crystal & case & method & ground-state Bader charge of Ti [e] & net Bader charge of the core-ionized titanium atom, core-hole charge included [e] \\
\hline
bare anatase TiO2(101) & surface Ti atom (bonded to 6 O, and to O of the adsorbate; 1.4 Å below the adsorbate-free surface's top heavy atom) beside adsorbed atomic O, coverage 0.86 per nm² & r²SCAN on r²SCAN+rVV10 geometries & 2.28 & 2.07 \\